DFT results

Within r2SCAN, Mg2Ga2O5 (P21) is found to have a largest principal effective mass of holes of 16.58 m₀, a separation ΔE between the top valence band and the next lower band at the hole band edge of 0.04 eV, a closest approach in energy of the next band to the lowest conduction band in the vicinity of the CBM of 2.86 eV, a minimum energy spacing between the highest and second-highest valence bands near the band edge of 0.00 eV, a splitting between the spin-up and spin-down conduction band minima of 0.00 eV and an energy separation between the VBM and the opposite-spin valence band edge of 0.00 eV.
Within r2SCAN, Sr2Mg2AgP3 (P63/mmc) is found to have a largest principal effective mass of holes of 17.047 m₀, a separation ΔE between the top valence band and the next lower band at the hole band edge of 0.00 eV and an n-type Fermi surface complexity factor Nv*K* of 5.0.
GaTeI (Pnnm) was studied in r2SCAN+rVV10, where its largest principal effective mass of holes equals 39.04 m₀, its separation ΔE between the top valence band and the next lower band at the hole band edge equals 0.01 eV, its closest approach in energy of the next band to the lowest conduction band in the vicinity of the CBM equals 0.00 eV, its minimum energy spacing between the highest and second-highest valence bands near the band edge equals 0.00 eV and its electron effective mass averaged in the layer plane equals 0.31 m₀.
Cu3Ga4AsSe6 (R3) was studied in r2SCAN, where its largest principal effective mass of holes equals 0.80 m₀, its separation ΔE between the top valence band and the next lower band at the hole band edge equals 0.00 eV, its closest approach in energy of the next band to the lowest conduction band in the vicinity of the CBM equals 2.06 eV, its minimum energy spacing between the highest and second-highest valence bands near the band edge equals 0.00 eV and its larger of the average electron and hole effective masses equals 0.77 m₀.
Within a calculation of effective masses (r2SCAN on HSE06's structure, without spin-orbit coupling), Y3InSb4O16 (P2/c) (remark: or more) is found to have a largest principal effective mass of holes of 50 m₀.
Within r2SCAN+rVV10, BaSrCa2Sn2 (P4mm) is found to have a largest principal effective mass of holes of 3.65 m₀, a separation ΔE between the top valence band and the next lower band at the hole band edge of 0.00 eV, a closest approach in energy of the next band to the lowest conduction band in the vicinity of the CBM of 0.48 eV, a minimum energy spacing between the highest and second-highest valence bands near the band edge of 0.00 eV, a larger of the average electron and hole effective masses of 0.86 m₀ and a contrast between the preferred directions of electrons and holes of 12.4.
Within r2SCAN, cubic barium tin oxide is found to have a largest principal effective mass of holes of 1.94 m₀, a separation ΔE between the top valence band and the next lower band at the hole band edge of 0.00 eV, a min[E_CB2(k) − E_CB1(k)] for k near the CBM of 3.92 eV, a minimum energy spacing between the highest and second-highest valence bands near the band edge of 0.00 eV, a splitting between the spin-up and spin-down conduction band minima of 0.00 eV and an energy separation between the VBM and the opposite-spin valence band edge of 0.00 eV.
Within r2SCAN, LiBeSb (F-43m) is found to have a largest principal effective mass of holes of 0.24 m₀, a separation ΔE between the top valence band and the next lower band at the hole band edge of 0.00 eV, a closest approach in energy of the next band to the lowest conduction band in the vicinity of the CBM of 0.90 eV, a minimum energy spacing between the highest and second-highest valence bands near the band edge of 0.00 eV, a splitting between the spin-up and spin-down conduction band minima of 0.00 eV and an energy separation between the VBM and the opposite-spin valence band edge of 0.00 eV.
KCuO (Cmcm) was studied in a calculation of effective masses (r2SCAN on HSE06's structure, without spin-orbit coupling) (remark: or more), where its largest principal effective mass of holes equals 50 m₀.
Within a calculation of effective masses (r2SCAN on HSE06+D3's structure, without spin-orbit coupling), SmSI-type hafnium chloronitride is found to have a largest principal effective mass of holes of 1.31 m₀, a separation ΔE between the top valence band and the next lower band at the hole band edge of 1.63 eV, a closest approach in energy of the next band to the lowest conduction band in the vicinity of the CBM of 1.23 eV and a minimum energy spacing between the highest and second-highest valence bands near the band edge of 1.48 eV.
Within r2SCAN+rVV10, KGeP (P63mc) is found to have a largest principal effective mass of holes of 2.24 m₀, a separation ΔE between the top valence band and the next lower band at the hole band edge of 1.08 eV, a closest approach in energy of the next band to the lowest conduction band in the vicinity of the CBM of 0.23 eV, a minimum energy spacing between the highest and second-highest valence bands near the band edge of 0.98 eV, a larger of the average electron and hole effective masses of 0.43 m₀ and a contrast between the preferred directions of electrons and holes of 30.4.
Within r2SCAN, orthorhombic BeSiN2 (Pna21) is found to have a largest principal effective mass of holes of 2.64 m₀, a separation ΔE between the top valence band and the next lower band at the hole band edge of 0.02 eV, a closest approach in energy of the next band to the lowest conduction band in the vicinity of the CBM of 0.22 eV, a minimum energy spacing between the highest and second-highest valence bands near the band edge of 0.00 eV, a splitting between the spin-up and spin-down conduction band minima of 0.00 eV and an energy separation between the VBM and the opposite-spin valence band edge of 0.00 eV.
Within r2SCAN+rVV10, Ag3InSe2I2 (P-4m2) is found to have a largest principal effective mass of holes of 1.14 m₀, a separation ΔE between the top valence band and the next lower band at the hole band edge of 0.00 eV, a closest approach in energy of the next band to the lowest conduction band in the vicinity of the CBM of 1.68 eV and a minimum energy spacing between the highest and second-highest valence bands near the band edge of 0.00 eV.
NaSrP (P-62m) was studied in r2SCAN, where its largest principal effective mass of holes equals 1.69 m₀, its separation ΔE between the top valence band and the next lower band at the hole band edge equals 0.23 eV, its closest approach in energy of the next band to the lowest conduction band in the vicinity of the CBM equals 0.14 eV, its minimum energy spacing between the highest and second-highest valence bands near the band edge equals 0.15 eV, its splitting between the spin-up and spin-down conduction band minima equals 0.00 eV and its energy separation between the VBM and the opposite-spin valence band edge equals 0.00 eV.
Si7O13 (P21) was studied in r2SCAN (remark: or more), where its largest principal effective mass of holes equals 50 m₀.
CuTe2I (P21/c) was studied in r2SCAN+rVV10, where its largest principal effective mass of holes equals 2.13 m₀, its separation ΔE between the top valence band and the next lower band at the hole band edge equals 0.25 eV, its closest approach in energy of the next band to the lowest conduction band in the vicinity of the CBM equals 0.00 eV, its minimum energy spacing between the highest and second-highest valence bands near the band edge equals 0.00 eV, its in-plane m*h,min equals 1.09 m₀ and its valence-band effective mass ratio of the heaviest to the lightest in-plane direction equals 1.8.